Within r2SCAN on r2SCAN+rVV10 geometries, a surface Hf atom (bonded to 4 O and 2 F, and to Cl of the adsorbate; 1.0 Å below the adsorbate-free surface's top heavy atom) beside intact adsorbed HfCl4 on fluorinated monoclinic HfO2(001), with 7.6 bridging F per nm² (coverage 0.95 per nm²) (remark: one of several forms of this termination; the surface is metastable, as it has a lower form) is found to have a Bader charge of Hf (ground state) of 2.65 e and a Bader charge of Hf (with the core hole, counting its charge) of 2.80 e.